First-principles data

| crystal | functional | remark | computed Eg (insulator) [eV] |
|---|---|---|---|
| 4H-SiC with an amorphous SiO1.22N0.52 overlayer | dielectric-dependent PBE0 | a learned potential made the glass | 6.576 |
| GaN with an amorphous Al0.9B0.1O1.5 overlayer | dielectric-dependent PBE0 | a learned potential made the glass | 7.370 |
| amorphous Si0.7Y0.3O1.85 on 4H-SiC | dielectric-dependent PBE0 | a learned potential made the glass | 7.810 |
| Si with an amorphous Hf0.8Be0.2O1.8 overlayer | dielectric-dependent PBE0 | a learned potential made the glass; this method failed its lab check | 6.263 |
| GaN with an amorphous P0.7Lu0.3O2.2 overlayer | dielectric-dependent PBE0 | a learned potential made the glass | 9.166 |
| GaN with an amorphous Si0.6Ge0.4O1.45N0.36 overlayer | dielectric-dependent PBE0 | a learned potential made the glass | 6.299 |
| 4H-SiC with an amorphous Sc0.8Zr0.2O0.97N0.42 overlayer | dielectric-dependent PBE0 | a learned potential made the glass | 4.005 |
| amorphous MgSrO2 on 4H-SiC | dielectric-dependent PBE0 | a learned potential made the glass | 4.921 |
| AlGaAs2 with an amorphous Hf0.9Sc0.1O1.95 overlayer | dielectric-dependent PBE0 | a learned potential made the glass; this method failed its lab check | 6.061 |
| 4H-SiC with an amorphous Zr0.6Al0.4O1.1N0.47 overlayer | dielectric-dependent PBE0 | a learned potential made the glass | 4.070 |
| amorphous Ca0.6Ti0.4O1.4 on 4H-SiC | dielectric-dependent PBE0 | a learned potential made the glass | 5.959 |
| amorphous Zr1O1.45N0.36 on 4H-SiC | dielectric-dependent PBE0 | a learned potential made the glass | 4.138 |
| 1L-WSe2 with an amorphous Ta2O5 overlayer | dielectric-dependent PBE0 | a learned potential made the glass; this method failed its lab check | 5.679 |
| GaAs with an amorphous SrO overlayer | dielectric-dependent PBE0 | a learned potential made the glass; this method failed its lab check | 4.125 |
| GaN with an amorphous B0.7Hf0.3ON0.43 overlayer | dielectric-dependent PBE0 | a learned potential made the glass | 6.426 |
| GaN with an amorphous Si0.7Nd0.3O1.85 overlayer | dielectric-dependent PBE0 | a learned potential made the glass; 4f levels left out | 7.793 |
| GaN with an amorphous Sc0.8Zr0.2O1.37N0.15 overlayer | dielectric-dependent PBE0 | a learned potential made the glass | 4.900 |
| amorphous Si0.8Al0.2O1.63N0.18 on 4H-SiC | dielectric-dependent PBE0 | a learned potential made the glass | 8.224 |
| Si with an amorphous HfxSn1−xO2 (x = 0.7) overlayer | dielectric-dependent PBE0 | a learned potential made the glass; this method failed its lab check | 4.969 |
| Si with an amorphous SnO2 overlayer | dielectric-dependent PBE0 | a learned potential made the glass; this method failed its lab check | 2.889 |
| Si with an amorphous Al2Ti2O7 overlayer | dielectric-dependent PBE0 | a learned potential made the glass; this method failed its lab check | 5.571 |
| amorphous P0.7Si0.3O2.35 on Ge | dielectric-dependent PBE0 | a learned potential made the glass; this method failed its lab check | 9.711 |
| In2AsP with an amorphous Hf0.8La0.2O1.9 overlayer | dielectric-dependent PBE0 | a learned potential made the glass; this method failed its lab check | 6.216 |
| amorphous Ga0.9Mg0.1O1.45 on 4H-SiC | dielectric-dependent PBE0 | a learned potential made the glass | 4.825 |